Formula  Space group  System  Theory  Remark  Result
CuNiO2  R-3m  (01-12) surface  DFT (r2SCAN)  on (01−12), with the saddle 0.21 eV below the gas  DFT-r2SCAN reaction barrier for H2O dissociation starting from the free molecule and clean surface 0.00 eV
Th3As4  I-43d  -  r2SCAN+rVV10  -  V/N 24.9 A^3/atom
Pr2Pd2O7  Fd-3m  -  DFT (r2SCAN)  -  ρ_calc 7.07 g cm⁻³; formation energy with respect to competing phases -31 meV/atom
Ca3InAs3  Pnma  -  r2SCAN+rVV10  -  formation energy per atom -1.20 eV atom⁻¹
YIr3  Pbcm  neutral Ir vacancy  DFT (r2SCAN)  -  change in net spin moment caused by a single vacancy 0.00 μ_B
Ni2GaGe  P2_1  -  DFT (r2SCAN)  -  magnetic moment per atom 0.00 μ_B/atom
Lu2TeSIBr  P2_1/m  -  hybrid DFT (HSE06)  -  V/N 38.8 A^3/atom
Hf3Zr4TaC4N4  P63/mmc  (0001) surface  DFT (r2SCAN)  -  workfunction 4.16 eV
Lu2Ti2O5Se2  R3m  -  DFT (r2SCAN)  -  shear modulus G 27 GPa; Young's modulus E 69 GPa
ZnSn(BO3)2  R-3  -  r2SCAN+rVV10  -  ρ_calc 5.25 g cm⁻³; formation energy with respect to competing phases 6 meV/atom; energy of cohesion 5.74 eV atom⁻¹
WFeAl4  P4/mmm  -  DFT (r2SCAN)  -  formation energy per atom -0.08 eV atom⁻¹
CoIr4  P63/mmc  -  DFT (r2SCAN)  -  formation energy per atom 0.02 eV atom⁻¹
Mg5Tc2N8  Pm  -  DFT (r2SCAN)  -  formation energy per atom -0.62 eV atom⁻¹
Zr8W16O63Se  R3  -  hybrid DFT (HSE06)  -  calculated band gap including spin-orbit coupling 3.33 eV
Ga2Si2O7  P-1  no spin  hybrid DFT (HSE06)  -  formation energy per atom -2.45 eV atom⁻¹
LaBi7Sc8O24  R3  -  DFT (r2SCAN)  -  formation energy per atom -2.70 eV atom⁻¹